DFT-r2SCAN run on Be6In5Al7Si6N24 in P1 finished: formation enthalpy = -1.14 eV per atom